Relaxed structures from a DFT study of interstitial H near the interface of amorphous Al2O3 on monolayer MoS2

They can include metastable forms and reference structures, such as a clean host or a free molecule. Learned potentials proposed many of the starting structures, and made any amorphous part.

A periodic cell (Al60H9Mo16O94S32, charge +1), relaxed in HSE06+D3(BJ):
211
Lattice="12.6898 0 0 0 10.9897 0 0 0 19.6064" pbc="T T T"
S 3.483 1.747 1.531
S 6.642 1.745 1.52
S 9.816 1.744 1.526
S 5.054 4.49 1.527
S 8.225 4.49 1.515
S 11.412 4.49 1.52
S 0.309 7.239 1.516
S 3.481 7.229 1.531
S 6.638 7.235 1.529
S 9.808 7.247 1.516
S 5.063 9.979 1.531
S 8.227 9.984 1.522
S 11.384 9.989 1.534
S 0.284 1.761 1.583
S 1.881 4.489 1.553
S 1.91 9.976 1.552
Mo 11.403 6.328 3.042
Mo 1.896 0.835 3.068
Mo 5.063 0.826 3.065
Mo 8.225 0.827 3.058
Mo 11.395 0.824 3.076
Mo 0.297 3.592 3.096
Mo 3.476 3.574 3.076
Mo 6.644 3.575 3.063
Mo 9.815 3.585 3.057
Mo 1.891 6.324 3.069
Mo 5.06 6.314 3.074
Mo 8.228 6.317 3.055
Mo 0.286 9.069 3.059
Mo 3.49 9.054 3.075
Mo 6.65 9.068 3.068
Mo 9.812 9.077 3.066
S 0.301 1.744 4.615
S 3.485 1.737 4.598
S 6.646 1.744 4.602
S 9.805 1.754 4.59
S 1.893 4.503 4.62
S 5.064 4.482 4.612
S 8.23 4.49 4.599
S 11.388 4.518 4.587
S 0.294 7.239 4.593
S 3.477 7.228 4.615
S 6.652 7.234 4.605
S 9.813 7.24 4.583
S 1.88 9.974 4.57
S 5.068 9.986 4.609
S 8.23 9.991 4.606
S 11.4 9.985 4.605
H 11.408 6.42 6.582
H 2.038 10.63 6.59
H 8.225 7.171 6.833
H 9.059 1.769 7.013
H 3.257 2.357 7.303
O 11.486 3.413 7.296
O 2.293 2.657 7.355
O 11.281 6.291 7.529
O 2.335 10.911 7.466
O 10.721 9.037 7.639
O 9.48 1.557 7.848
O 4.765 2.051 7.786
O 8.451 7.017 7.757
O 12.423 0.599 7.852
O 0.896 8.828 7.881
O 6.659 4.591 8.048
Al 11.255 1.941 8.121
O 3.887 4.804 8.119
O 1.08 5.407 8.058
Al 1.396 1.331 8.226
Al 12.075 4.746 8.168
Al 10.147 7.562 8.24
Al 12.132 9.809 8.239
Al 5.286 3.607 8.424
O 2.911 7.598 8.422
Al 2.232 4.067 8.486
Al 1.153 7.166 8.465
Al 2.672 9.441 8.511
O 4.597 9.908 8.459
O 5.696 7.163 8.625
Al 5.21 0.638 8.71
Al 7.16 6.084 8.665
Al 4.104 6.388 8.83
O 6.88 1.07 9.128
O 0.586 2.839 9.189
Al 8.595 1.379 9.411
Al 5.588 8.751 9.409
O 2.401 1.126 9.671
O 10.918 1.917 9.882
O 11.615 4.817 9.862
O 10.168 7.197 9.916
O 0.282 7.295 9.981
O 12.098 9.888 10.015
O 9.417 0.017 10.175
O 5.307 3.385 10.213
O 2.691 3.795 10.164
O 6.953 9.353 10.274
O 2.217 9.68 10.253
O 7.665 6.19 10.351
O 4.909 0.564 10.509
O 8.082 2.558 10.639
O 3.797 6.15 10.564
Al 1.682 2.422 10.654
Al 11.832 3.236 10.683
Al 11.264 0.275 10.8
Al 11.589 6.383 10.786
Al 6.264 1.922 10.876
O 4.703 8.578 10.914
Al 0.642 8.845 10.927
Al 3.183 0.179 10.973
Al 4.065 4.436 11.143
Al 8.301 10.091 11.134
O 0.162 0.99 11.358
Al 8.998 7.14 11.37
Al 3.502 7.547 11.667
O 0.557 3.268 11.828
Al 6.903 5.605 11.821
Al 5.688 9.958 11.776
O 9.251 8.826 11.875
O 7.115 0.174 12.011
O 10.614 3.508 12.022
O 2.657 1.68 12.133
Al 8.894 3.112 12.071
O 10.3 6.202 12.107
O 1.825 7.908 12.107
O 12.631 5.697 12.238
O 5.383 4.96 12.314
O 12.124 8.402 12.305
O 3.972 10.374 12.43
O 10.703 10.83 12.488
O 5.937 2.277 12.632
O 2.939 4.367 12.65
O 7.77 4.305 12.689
O 7.808 6.786 12.771
Al 0.796 1.557 12.896
Al 1.064 4.433 13.1
Al 11.002 4.915 13.095
Al 0.532 7.151 13.127
Al 10.657 9.129 13.082
O 8.88 1.794 13.201
O 6.263 9.017 13.196
O 4.071 7.128 13.337
Al 7.145 1.245 13.628
Al 3.252 2.705 13.631
O 1.457 0.036 13.748
Al 10.378 1.048 13.698
Al 6.143 3.804 13.703
Al 3.192 10.826 13.877
Al 3.453 5.582 14.022
O 12.053 1.553 14.066
O 1.523 2.855 14.126
Al 8.173 5.706 14.124
O 1.625 5.881 14.121
Al 4.969 8.399 14.18
O 12.243 4.348 14.297
O 9.698 4.779 14.308
O 4.393 3.871 14.492
O 9.517 8.635 14.483
O 12.16 7.141 14.643
O 3.777 1.292 14.664
O 6.937 2.607 14.825
O 6.617 5.236 14.812
Al 7.543 9.14 14.763
O 11.762 9.733 14.829
O 7.007 10.898 14.801
O 3.706 9.494 14.924
Al 0.304 10.942 15.061
O 9.839 0.422 15.2
Al 12.639 2.826 15.376
O 6.085 8.243 15.503
Al 0.104 5.64 15.66
O 8.527 6.546 15.727
O 3.696 5.849 15.814
Al 10.175 7.133 15.761
Al 9.965 4.346 16.037
Al 12.598 8.366 15.957
Al 10.075 9.796 16.02
O 1.191 9.624 16.15
O 0.549 1.28 16.228
O 10.855 2.815 16.216
Al 4.479 4.32 16.258
Al 4.133 1.427 16.414
O 11.064 5.677 16.387
O 8.299 9.62 16.427
O 0.728 4.111 16.463
Al 2.919 9.518 16.497
Al 7.121 0.015 16.641
Al 7.082 2.744 16.587
Al 7.15 5.495 16.599
O 1.022 6.998 16.598
Al 9.906 1.39 16.666
O 10.967 8.358 16.743
O 3.41 3.003 16.823
O 8.396 4.121 16.783
O 5.789 1.304 16.878
O 8.218 1.429 17.132
O 5.968 4.074 17.053
Al 2.689 6.607 17.101
O 3.047 0.19 17.193
Al 5.627 8.07 17.189
O 3.685 8.135 17.304
O 10.627 10.98 17.458
Al 2.019 3.818 17.604
Al 1.399 0.785 17.659
O 6.373 6.64 17.667
O 6.009 9.774 17.697
H 11.402 10.845 18.032
O 2.667 5.282 18.194
H 5.509 10.204 18.393
O 1.558 2.358 18.541
O 0.362 10.828 18.648
H 0.623 10.049 19.131
H 0.997 2.371 19.333

A periodic cell (Al60H9Mo16O94S32, net moment 1 μB), relaxed in HSE06+D3(BJ):
211
Lattice="12.6898 0 0 0 10.9897 0 0 0 19.6064" pbc="T T T"
S 2.036 9.898 1.547
S 5.265 9.906 1.534
S 9.983 1.649 1.575
S 0.434 1.671 1.621
S 3.644 1.661 1.557
S 6.824 1.659 1.561
S 2.045 4.406 1.606
S 5.227 4.406 1.587
S 8.398 4.401 1.574
S 11.574 4.403 1.572
S 0.481 7.131 1.583
S 3.651 7.124 1.623
S 6.801 7.128 1.604
S 9.975 7.147 1.581
S 8.4 9.882 1.577
S 11.541 9.882 1.59
Mo 3.659 9.021 3.029
Mo 2.051 0.744 3.09
Mo 5.236 0.739 3.089
Mo 8.395 0.73 3.106
Mo 11.559 0.725 3.122
Mo 0.455 3.492 3.14
Mo 3.64 3.472 3.117
Mo 6.819 3.474 3.114
Mo 9.987 3.488 3.111
Mo 8.4 6.221 3.123
Mo 11.572 6.232 3.108
Mo 0.451 8.964 3.107
Mo 6.82 8.972 3.12
Mo 9.977 8.976 3.128
Mo 2.051 6.215 3.155
Mo 5.232 6.201 3.166
S 3.644 1.63 4.627
S 6.811 1.639 4.645
S 9.977 1.654 4.641
S 11.558 4.421 4.644
S 2.063 9.875 4.583
S 5.218 9.894 4.626
S 0.465 1.64 4.652
S 5.238 4.349 4.665
S 2.046 4.374 4.668
S 8.404 4.386 4.659
S 6.829 7.15 4.67
S 9.99 7.142 4.653
S 0.451 7.152 4.66
S 8.395 9.898 4.662
S 11.571 9.887 4.659
S 3.64 6.993 4.833
H 3.625 6.002 5.79
H 1.986 10.637 6.575
H 8.312 6.99 6.782
H 9.028 1.985 7.071
H 3.208 2.324 7.325
O 11.369 3.51 7.336
O 2.241 2.626 7.36
O 2.259 10.894 7.464
O 11.641 6.571 7.695
O 8.502 6.896 7.722
O 10.549 9.136 7.664
O 12.335 0.643 7.835
O 4.709 2.047 7.782
O 9.435 1.644 7.868
O 0.741 8.886 7.861
O 6.609 4.578 8.006
O 3.828 4.8 8.104
Al 11.997 4.884 8.123
O 1.062 5.339 8.054
Al 1.328 1.31 8.227
Al 11.23 2.026 8.166
Al 10.225 7.545 8.191
Al 11.992 9.87 8.222
Al 0.75 7.137 8.298
O 2.719 7.569 8.307
Al 5.229 3.614 8.407
O 4.54 9.9 8.427
Al 2.171 4.043 8.483
Al 2.496 9.37 8.471
Al 7.103 6.083 8.614
O 5.594 7.141 8.591
Al 5.144 0.618 8.695
Al 3.939 6.417 8.792
O 6.813 1.083 9.126
O 0.506 2.778 9.199
Al 8.53 1.402 9.399
Al 5.507 8.737 9.37
O 2.344 1.101 9.666
O 10.87 1.931 9.924
O 11.567 4.829 9.852
O 10.097 7.214 9.894
O 0.228 7.309 10.001
O 12.02 9.909 10.005
O 9.352 0.044 10.16
O 5.248 3.397 10.196
O 2.628 3.756 10.16
O 6.87 9.358 10.239
O 2.15 9.649 10.234
O 7.586 6.198 10.311
O 4.846 0.547 10.502
O 3.685 6.163 10.538
O 8.017 2.58 10.627
Al 1.609 2.383 10.652
Al 11.781 3.275 10.672
Al 11.521 6.401 10.748
Al 11.216 0.294 10.803
Al 3.117 0.141 10.945
Al 6.201 1.929 10.852
O 4.634 8.572 10.887
Al 0.568 8.843 10.9
Al 3.989 4.45 11.113
Al 8.222 10.104 11.079
Al 8.931 7.146 11.313
O 0.141 0.951 11.376
Al 3.409 7.565 11.64
Al 5.622 9.963 11.732
O 0.493 3.258 11.828
Al 6.834 5.615 11.783
O 9.161 8.838 11.829
O 7.052 0.187 11.979
O 10.555 3.534 12.015
O 2.604 1.672 12.139
Al 8.84 3.128 12.052
O 10.234 6.229 12.093
O 1.748 7.935 12.129
O 12.559 5.704 12.239
O 5.315 4.974 12.283
O 12.045 8.422 12.304
O 3.899 10.352 12.414
O 10.639 10.838 12.483
O 5.877 2.288 12.61
O 2.868 4.386 12.636
O 7.707 4.321 12.665
O 7.74 6.798 12.73
Al 0.745 1.555 12.904
Al 10.548 9.124 13.009
Al 0.996 4.441 13.087
Al 10.946 4.94 13.075
Al 0.449 7.171 13.117
O 8.825 1.807 13.183
O 6.205 9.035 13.163
O 4.001 7.144 13.314
Al 7.088 1.258 13.597
Al 3.194 2.718 13.609
Al 10.321 1.058 13.691
Al 6.085 3.82 13.673
O 1.405 0.047 13.772
Al 3.139 10.845 13.858
Al 3.38 5.603 14.001
O 11.996 1.562 14.069
O 1.468 2.867 14.125
Al 8.116 5.724 14.085
O 1.55 5.89 14.121
Al 4.907 8.42 14.143
O 12.179 4.355 14.292
O 9.641 4.796 14.288
O 9.461 8.662 14.442
O 4.338 3.888 14.465
O 3.733 1.309 14.645
O 12.081 7.156 14.645
Al 7.488 9.156 14.729
O 6.88 2.622 14.799
O 6.562 5.253 14.784
O 6.95 10.915 14.773
O 3.662 9.518 14.913
O 11.707 9.761 14.889
Al 0.259 10.953 15.084
O 9.777 0.44 15.192
Al 12.585 2.839 15.37
O 6.028 8.256 15.467
Al 0.052 5.65 15.645
O 8.479 6.567 15.687
Al 10.139 7.133 15.725
O 3.635 5.862 15.794
Al 9.913 4.354 16.012
Al 12.536 8.385 15.967
Al 10.031 9.804 15.993
O 0.5 1.3 16.24
O 10.8 2.824 16.21
Al 4.432 4.338 16.224
O 1.15 9.629 16.156
Al 4.086 1.446 16.392
O 11.01 5.677 16.377
O 8.246 9.634 16.395
O 0.676 4.122 16.457
Al 2.877 9.538 16.485
Al 7.072 0.031 16.61
Al 7.03 2.76 16.56
Al 7.103 5.514 16.563
O 0.962 7.01 16.589
Al 9.853 1.399 16.658
O 10.893 8.354 16.739
O 3.364 3.024 16.8
O 8.342 4.138 16.757
O 5.741 1.322 16.855
O 5.917 4.093 17.025
O 8.163 1.446 17.116
Al 2.633 6.624 17.085
O 3.006 0.212 17.181
Al 5.576 8.083 17.154
O 3.638 8.147 17.286
O 10.571 0 17.453
Al 1.976 3.837 17.59
O 6.329 6.658 17.635
Al 1.363 0.807 17.663
O 5.956 9.787 17.662
H 11.339 10.849 18.032
O 2.61 5.305 18.184
H 5.487 10.204 18.388
O 1.542 2.38 18.543
O 0.338 10.832 18.642
H 0.635 10.158 19.248
H 1.028 2.383 19.365

A periodic cell (Al60H9Mo16O94S32, charge -1), relaxed in HSE06+D3(BJ):
211
Lattice="12.6898 0 0 0 10.9897 0 0 0 19.6064" pbc="T T T"
S 2.076 9.997 1.541
S 5.351 10.009 1.518
S 10.047 1.749 1.594
S 0.495 1.76 1.64
S 3.705 1.754 1.568
S 6.89 1.757 1.573
S 2.11 4.501 1.635
S 5.283 4.503 1.618
S 8.459 4.499 1.598
S 11.638 4.501 1.596
S 0.552 7.224 1.615
S 3.711 7.192 1.621
S 6.851 7.217 1.633
S 10.036 7.239 1.611
S 8.469 9.978 1.59
S 11.6 9.972 1.613
Mo 3.727 9.107 2.963
Mo 2.116 0.827 3.099
Mo 5.298 0.826 3.09
Mo 8.459 0.824 3.12
Mo 11.618 0.815 3.14
Mo 3.701 3.554 3.138
Mo 6.882 3.564 3.134
Mo 10.049 3.586 3.134
Mo 8.457 6.313 3.149
Mo 11.638 6.325 3.136
Mo 0.52 9.067 3.122
Mo 6.877 9.081 3.12
Mo 0.516 3.58 3.158
Mo 2.139 6.307 3.199
Mo 5.261 6.294 3.208
Mo 10.038 9.071 3.15
S 3.709 1.704 4.634
S 2.173 9.938 4.578
S 5.247 9.961 4.613
S 0.532 1.72 4.668
S 6.868 1.722 4.66
S 10.04 1.747 4.655
S 5.295 4.431 4.688
S 2.11 4.452 4.691
S 8.462 4.479 4.682
S 11.625 4.515 4.666
S 10.049 7.236 4.676
S 0.521 7.252 4.683
S 6.882 7.257 4.686
S 8.447 9.993 4.673
S 11.639 9.979 4.677
S 3.701 7.02 4.948
H 3.688 5.909 5.783
H 2.042 10.672 6.578
H 8.287 7.018 6.785
H 8.85 1.594 6.941
H 3.184 2.278 7.339
O 11.37 3.456 7.308
O 2.227 2.597 7.388
O 2.207 10.885 7.509
O 11.634 6.49 7.732
O 8.495 6.883 7.719
O 10.538 9.086 7.711
O 12.277 0.617 7.832
O 9.326 1.53 7.769
O 4.706 2.036 7.807
O 0.708 8.846 7.895
Al 11.086 1.953 8.036
O 6.634 4.558 8.019
O 3.867 4.801 8.078
O 1.062 5.301 8.064
Al 12.005 4.787 8.164
Al 10.223 7.482 8.194
Al 11.972 9.845 8.24
Al 1.258 1.31 8.256
Al 0.714 7.088 8.303
O 2.702 7.551 8.331
Al 5.253 3.6 8.406
Al 2.234 4.059 8.426
O 4.544 9.898 8.418
Al 2.445 9.344 8.473
Al 7.106 6.072 8.609
O 5.598 7.134 8.586
Al 5.164 0.601 8.692
Al 3.948 6.415 8.773
O 6.824 1.075 9.149
O 0.484 2.744 9.242
Al 8.57 1.405 9.406
Al 5.488 8.728 9.359
O 2.264 1.085 9.708
O 10.675 1.905 9.782
O 11.565 4.696 9.887
O 10.094 7.135 9.895
O 0.194 7.256 10.012
O 12.015 9.921 10.037
O 2.683 3.787 10.108
O 5.271 3.402 10.202
O 6.839 9.336 10.25
O 2.113 9.633 10.242
O 9.3 10.967 10.164
O 7.573 6.181 10.314
O 4.826 0.545 10.493
O 3.711 6.158 10.528
Al 1.675 2.474 10.633
O 8.013 2.559 10.642
Al 11.803 3.045 10.664
Al 11.507 6.279 10.731
Al 11.062 0.251 10.776
Al 6.208 1.915 10.847
Al 3.101 0.125 10.93
O 4.598 8.576 10.871
Al 0.533 8.793 10.902
Al 4.02 4.458 11.111
Al 8.184 10.053 11.106
Al 8.936 7.094 11.31
O 12.488 1.179 11.373
Al 3.392 7.552 11.626
Al 5.593 9.951 11.724
O 0.556 3.296 11.818
Al 6.835 5.593 11.787
O 9.153 8.786 11.823
O 7.027 0.162 11.989
O 10.575 3.419 12.036
O 2.556 1.663 12.117
Al 8.84 3.1 12.064
O 10.211 6.132 12.078
O 1.729 7.901 12.119
O 5.314 4.969 12.303
O 12.543 5.686 12.255
O 12.034 8.417 12.329
O 3.873 10.349 12.403
O 10.559 10.8 12.492
O 5.855 2.27 12.607
O 2.879 4.372 12.624
O 7.701 4.293 12.664
O 7.744 6.768 12.738
Al 0.676 1.604 12.862
Al 10.527 9.099 13.027
Al 1 4.446 13.095
Al 10.944 4.86 13.064
Al 0.427 7.152 13.12
O 8.789 1.781 13.194
O 6.184 9.014 13.15
O 3.99 7.135 13.298
Al 7.061 1.234 13.598
Al 3.17 2.702 13.606
O 1.339 0.044 13.677
Al 10.294 1.044 13.688
Al 6.069 3.796 13.679
Al 3.079 10.825 13.834
Al 3.388 5.588 13.989
O 11.968 1.548 14.079
O 1.451 2.858 14.123
Al 8.119 5.68 14.08
O 1.554 5.88 14.119
Al 4.886 8.411 14.135
O 12.175 4.334 14.302
O 9.634 4.733 14.284
O 9.433 8.634 14.446
O 4.319 3.863 14.471
O 3.687 1.28 14.629
O 12.067 7.135 14.653
Al 7.472 9.134 14.731
O 6.855 2.596 14.8
O 6.558 5.226 14.779
O 6.927 10.888 14.775
O 3.632 9.506 14.887
O 11.672 9.747 14.874
Al 0.23 10.944 15.036
O 9.756 0.429 15.197
Al 12.572 2.818 15.379
O 6.004 8.25 15.463
Al 0.032 5.629 15.657
O 8.479 6.524 15.682
Al 10.127 7.113 15.729
O 3.64 5.86 15.774
Al 9.894 4.328 16.018
Al 12.523 8.372 15.96
Al 10.014 9.79 15.994
O 1.145 9.604 16.07
O 0.497 1.269 16.217
O 10.787 2.803 16.228
Al 4.394 4.321 16.241
Al 4.061 1.415 16.377
O 10.992 5.654 16.379
O 8.229 9.613 16.394
O 0.658 4.101 16.468
Al 2.857 9.519 16.467
Al 7.047 0.004 16.616
Al 7.002 2.732 16.561
Al 7.083 5.482 16.556
O 0.948 6.989 16.592
Al 9.832 1.379 16.668
O 10.881 8.339 16.734
O 5.716 1.297 16.84
O 3.337 2.989 16.786
O 8.32 4.105 16.755
O 5.891 4.069 17.017
O 8.138 1.42 17.118
Al 2.626 6.605 17.067
O 2.983 0.186 17.16
Al 5.556 8.062 17.151
O 3.62 8.13 17.264
O 10.554 10.966 17.452
Al 1.96 3.802 17.596
O 6.311 6.634 17.613
Al 1.345 0.782 17.654
O 5.936 9.759 17.668
H 11.321 10.814 18.031
O 2.644 5.265 18.136
O 1.517 2.346 18.536
H 5.575 10.123 18.483
O 0.335 10.735 18.563
H 1.059 2.339 19.397
H 0.608 10.282 19.361

A periodic cell (Al60H9Mo16O94S32, charge -1), relaxed in HSE06+D3(BJ):
211
Lattice="12.6898 0 0 0 10.9897 0 0 0 19.6064" pbc="T T T"
S 3.57 1.803 1.496
S 6.823 1.797 1.496
S 5.195 4.53 1.538
S 8.376 4.533 1.541
S 0.403 1.787 1.619
S 9.954 1.771 1.564
S 2.002 4.534 1.556
S 11.541 4.536 1.553
S 0.436 7.285 1.558
S 3.622 7.28 1.582
S 6.776 7.286 1.594
S 9.942 7.289 1.57
S 2.056 10.002 1.61
S 5.203 9.979 1.592
S 8.342 9.999 1.599
S 11.508 10.011 1.601
Mo 5.189 0.904 2.945
Mo 2.032 0.886 3.09
Mo 8.354 0.866 3.09
Mo 11.525 0.857 3.122
Mo 0.425 3.629 3.115
Mo 3.603 3.606 3.068
Mo 6.787 3.605 3.067
Mo 9.955 3.619 3.089
Mo 5.195 6.329 3.108
Mo 8.374 6.339 3.099
Mo 2.017 6.352 3.095
Mo 11.539 6.365 3.091
Mo 0.425 9.095 3.114
Mo 9.938 9.1 3.134
Mo 3.654 9.07 3.17
Mo 6.758 9.086 3.18
S 6.728 1.748 4.588
S 0.44 1.786 4.642
S 3.661 1.75 4.58
S 9.934 1.791 4.623
S 2.031 4.52 4.632
S 5.195 4.484 4.616
S 8.361 4.5 4.63
S 11.528 4.552 4.623
S 0.436 7.263 4.641
S 9.954 7.257 4.644
S 2.016 10.03 4.611
S 3.603 7.214 4.657
S 6.791 7.215 4.656
S 8.367 10.043 4.669
S 11.537 10.016 4.659
S 5.195 9.801 4.922
H 5.189 8.7 5.777
H 2.027 10.68 6.605
H 8.358 6.946 6.787
H 8.884 1.603 6.949
H 3.192 2.286 7.334
O 11.4 3.465 7.31
O 2.237 2.608 7.392
O 2.225 10.893 7.529
O 11.656 6.491 7.747
O 8.532 6.87 7.733
O 10.555 9.086 7.729
O 12.295 0.621 7.842
O 9.357 1.536 7.779
O 4.728 2.054 7.816
O 0.717 8.85 7.903
O 6.668 4.567 8.025
Al 11.114 1.968 8.054
O 3.905 4.82 8.063
O 1.087 5.309 8.074
Al 12.032 4.786 8.184
Al 10.248 7.482 8.218
Al 1.272 1.323 8.274
Al 0.728 7.092 8.315
O 2.727 7.569 8.331
Al 11.984 9.854 8.259
Al 5.284 3.614 8.409
Al 2.283 4.084 8.408
O 4.61 9.922 8.396
Al 2.441 9.349 8.487
Al 7.133 6.078 8.627
O 5.636 7.153 8.577
Al 5.202 0.623 8.694
Al 3.983 6.434 8.758
O 6.857 1.099 9.161
O 0.483 2.738 9.261
Al 8.606 1.423 9.424
Al 5.529 8.749 9.35
O 2.282 1.103 9.719
O 10.68 1.917 9.796
O 11.587 4.701 9.906
O 10.113 7.137 9.918
O 0.211 7.265 10.024
O 2.709 3.801 10.093
O 12.033 9.93 10.055
O 5.303 3.426 10.211
O 2.129 9.648 10.247
O 9.322 10.974 10.184
O 7.584 6.188 10.336
O 6.871 9.346 10.261
O 4.849 0.563 10.494
O 3.747 6.168 10.515
Al 1.701 2.499 10.639
O 8.038 2.57 10.665
Al 11.82 3.043 10.686
Al 11.074 0.254 10.799
Al 11.53 6.283 10.754
O 4.62 8.599 10.848
Al 3.123 0.145 10.935
Al 6.233 1.931 10.863
Al 0.552 8.8 10.918
Al 4.043 4.466 11.109
Al 8.206 10.063 11.127
Al 8.952 7.096 11.333
O 12.48 1.194 11.4
Al 3.42 7.571 11.604
Al 5.613 9.959 11.725
O 0.581 3.304 11.83
Al 6.843 5.597 11.813
O 9.171 8.79 11.845
O 7.043 0.177 11.999
O 2.568 1.665 12.124
Al 8.859 3.113 12.089
O 10.597 3.428 12.058
O 10.235 6.143 12.104
O 1.758 7.911 12.113
O 5.316 4.981 12.337
O 12.571 5.692 12.273
O 12.065 8.419 12.349
O 3.892 10.35 12.395
O 10.574 10.796 12.517
O 5.863 2.285 12.624
O 2.911 4.352 12.611
O 7.713 4.3 12.681
O 7.762 6.774 12.757
Al 0.701 1.612 12.872
Al 10.551 9.091 13.04
Al 1.039 4.451 13.109
Al 10.971 4.868 13.085
Al 0.48 7.153 13.134
O 8.808 1.788 13.213
O 6.206 9.025 13.154
O 4.029 7.152 13.252
Al 7.074 1.245 13.611
Al 3.199 2.71 13.628
O 1.357 0.044 13.687
Al 10.313 1.049 13.703
Al 6.059 3.804 13.729
Al 3.098 10.817 13.827
Al 3.479 5.58 13.952
O 11.989 1.553 14.097
O 1.472 2.86 14.139
Al 8.139 5.678 14.093
O 1.62 5.874 14.116
Al 4.913 8.397 14.134
O 12.206 4.347 14.324
O 9.653 4.731 14.299
O 4.305 3.885 14.528
O 9.472 8.614 14.47
O 3.726 1.264 14.612
O 12.148 7.147 14.673
Al 7.492 9.142 14.737
O 6.86 2.594 14.82
O 6.582 5.232 14.785
O 6.957 10.894 14.785
O 3.652 9.495 14.88
O 11.694 9.755 14.905
Al 0.251 10.952 15.047
O 9.78 0.438 15.216
Al 12.581 2.822 15.392
O 6.034 8.257 15.466
Al 0.046 5.636 15.673
O 3.766 5.986 15.688
O 8.485 6.516 15.707
Al 10.113 7.135 15.769
Al 9.891 4.343 16.037
Al 12.552 8.373 15.979
Al 10.05 9.803 16.011
O 1.173 9.6 16.083
O 0.52 1.272 16.235
O 10.798 2.82 16.246
Al 4.099 1.399 16.353
Al 4.293 4.403 16.395
O 11.001 5.673 16.383
O 8.263 9.614 16.401
O 0.658 4.109 16.503
Al 2.888 9.523 16.464
Al 7.081 0.008 16.627
Al 6.991 2.737 16.581
Al 7.066 5.474 16.561
O 0.994 6.966 16.635
Al 9.846 1.393 16.685
O 3.321 2.917 16.76
O 8.314 4.107 16.773
O 10.911 8.345 16.758
O 5.74 1.285 16.857
O 5.864 4.074 17.018
Al 2.706 6.63 16.968
O 8.154 1.43 17.133
O 3.019 0.176 17.159
Al 5.587 8.07 17.154
O 3.654 8.15 17.279
O 10.578 10.982 17.47
Al 1.98 3.74 17.566
O 6.316 6.634 17.628
Al 1.384 0.769 17.659
O 5.979 9.761 17.68
O 2.937 5.15 17.869
H 11.337 10.827 18.056
H 5.55 10.148 18.448
O 1.526 2.337 18.554
O 0.381 10.727 18.584
H 1.018 2.331 19.387
H 0.664 10.26 19.369
